Within r²SCAN, on the structure from HSEsol, of the electrons alone, at long wavelengths, ScInTe3 [Cmc21] is found to have a n (r²SCAN) of 3.082 and a birefringence Δn (r2SCAN) of 0.670.